We ran ωB97M-V//ωB97X-D3(BJ) on gaseous Nb(NtBu)Br (name: bromo(tert-butylimido)niobium) and found that its Nb 4d share of the extra electron's orbital in the relaxed anion is 67 %, its Nb 5s share of the extra electron's orbital in the relaxed anion is 26 % and its root-mean-square radius of the extra electron's orbital in the relaxed anion is 1.7 Å.
We ran ωB97M-V//ωB97X-D3(BJ) on gaseous NbI4 (name: niobium tetraiodide) and found that its Nb 4d share of the extra electron's orbital in the relaxed anion is 68 %, its I 5p share of the extra electron's orbital in the relaxed anion is 28 % and its root-mean-square radius of the extra electron's orbital in the relaxed anion is 1.9 Å.